Formula; Space group; Theory; Result
Ga₃InRh₄Sr₂; P4̄m2; r2SCAN meta-GGA; "ħω_p 3.39 eV; root-mean-square Fermi velocity 4.64 ×10⁵ m/s; bulk resistivity × electron mean free path 21.1 ×10⁻¹⁶ Ω m²; lowest plasma frequency ωp 2.38 eV; maximum plasma frequency 3.79 eV; ρλ product along the best axis 17.0 ×10⁻¹⁶ Ω m²"
Au2GeBi; R3m; r2SCAN meta-GGA; "ħω_p 6.95 eV; root-mean-square Fermi velocity 9.62 ×10⁵ m/s; bulk resistivity × electron mean free path 10.2 ×10⁻¹⁶ Ω m²; lowest plasma frequency ωp 6.86 eV; maximum plasma frequency 7.14 eV; ρλ product along the best axis 9.55 ×10⁻¹⁶ Ω m²"
TaMnPt2; P4/mmm; r2SCAN meta-GGA; "ħω_p 4.24 eV; root-mean-square Fermi velocity 6.23 ×10⁵ m/s; bulk resistivity × electron mean free path 19.0 ×10⁻¹⁶ Ω m²; lowest plasma frequency ωp 4.02 eV; maximum plasma frequency 4.66 eV; ρλ product along the best axis 17.8 ×10⁻¹⁶ Ω m²"
CuIn₂Pd₄Sr; R3̄m; r2SCAN meta-GGA; "ħω_p 5.65 eV; root-mean-square Fermi velocity 7.23 ×10⁵ m/s; bulk resistivity × electron mean free path 12.0 ×10⁻¹⁶ Ω m²; lowest plasma frequency ωp 4.00 eV; maximum plasma frequency 6.32 eV; ρλ product along the best axis 9.59 ×10⁻¹⁶ Ω m²"
In₆RhZn₂Zr₂; P4/mmm; r2SCAN meta-GGA; "ħω_p 4.42 eV; root-mean-square Fermi velocity 6.87 ×10⁵ m/s; bulk resistivity × electron mean free path 19.1 ×10⁻¹⁶ Ω m²; lowest plasma frequency ωp 3.79 eV; maximum plasma frequency 4.71 eV; ρλ product along the best axis 17.5 ×10⁻¹⁶ Ω m²"
AlNb₄Ru₅; P4/mmm; r2SCAN meta-GGA; "ħω_p 4.22 eV; root-mean-square Fermi velocity 3.94 ×10⁵ m/s; bulk resistivity × electron mean free path 12.8 ×10⁻¹⁶ Ω m²; lowest plasma frequency ωp 2.10 eV; maximum plasma frequency 4.95 eV; ρλ product along the best axis 9.53 ×10⁻¹⁶ Ω m²"
Al₁₀Pd₂Sr; Cmcm; r2SCAN meta-GGA; "ħω_p 3.73 eV; root-mean-square Fermi velocity 5.05 ×10⁵ m/s; bulk resistivity × electron mean free path 19.6 ×10⁻¹⁶ Ω m²; lowest plasma frequency ωp 2.99 eV; maximum plasma frequency 4.28 eV; ρλ product along the best axis 15.7 ×10⁻¹⁶ Ω m²"
Pd2AuGa8; C2/m; r2SCAN meta-GGA; "ħω_p 5.26 eV; root-mean-square Fermi velocity 10.3 ×10⁵ m/s; bulk resistivity × electron mean free path 19.2 ×10⁻¹⁶ Ω m²; lowest plasma frequency ωp 4.12 eV; maximum plasma frequency 5.88 eV; ρλ product along the best axis 16.1 ×10⁻¹⁶ Ω m²"
AuGe₂Mn₂; Pmma; r2SCAN meta-GGA; "ħω_p 3.11 eV; root-mean-square Fermi velocity 4.02 ×10⁵ m/s; bulk resistivity × electron mean free path 22.7 ×10⁻¹⁶ Ω m²; lowest plasma frequency ωp 2.65 eV; maximum plasma frequency 3.62 eV; ρλ product along the best axis 18.4 ×10⁻¹⁶ Ω m²"
La₆SiSn₂; Amm2; r2SCAN meta-GGA; "ħω_p 1.98 eV; root-mean-square Fermi velocity 2.62 ×10⁵ m/s; bulk resistivity × electron mean free path 34.9 ×10⁻¹⁶ Ω m²; transport spin polarization 5 %"
Hf₂MgN₆Ti₃; C2/m; r2SCAN meta-GGA; "ħω_p 3.93 eV; root-mean-square Fermi velocity 4.67 ×10⁵ m/s; bulk resistivity × electron mean free path 16.2 ×10⁻¹⁶ Ω m²; lowest plasma frequency ωp 3.36 eV; maximum plasma frequency 4.76 eV; ρλ product along the best axis 11.9 ×10⁻¹⁶ Ω m²"
Hf2AsSe2; R-3m; r2SCAN+rVV10; "ħω_p 3.77 eV; root-mean-square Fermi velocity 6.77 ×10⁵ m/s; bulk resistivity × electron mean free path 23.8 ×10⁻¹⁶ Ω m²; lowest plasma frequency ωp 1.24 eV; maximum plasma frequency 4.54 eV; ρλ product along the best axis 16.5 ×10⁻¹⁶ Ω m²"